{"compound": "α-cristobalite SiO2(101) with a single-silanol density of 4.9 nm⁻²", "system": "band of the antisymmetric C-H stretch of CH3 bonded to N (the lower in wavenumber of 2 such; 3 modes per cell) at the reacting site after the step Zn-O-H* + Hf(NMe2)4 → Zn-O-Hf(NMe2)3* + HNMe2 (earlier: ZnMe2 binds at O-H and loses Me as CH4, then H2O replaces the grafted group's Me with OH, releasing CH4), cell covering 1.6 square nanometres", "method": "r²SCAN+rVV10", "remark": "not checked against measurements; the product may have lower forms", "infrared intensity (per cell, field normal to the surface) [km/mol]": 17}